Task: estimate the DFT (r2SCAN) result for an As dopant on a P site (As_P) in InP3 (space group R-3m) (8.33% As-doped) (remark: doubtful).
Answer: electronic density of states near the Fermi level (within about 0.4 eV) 0.108 states/eV per atom

Task: estimate the SCAN result for a neutral N self-interstitial (N_i) in anti-NiAs-type NbN (36-atom supercell).
Answer: electronic density of states near the Fermi level (within about 0.4 eV) 0.179 states/eV per atom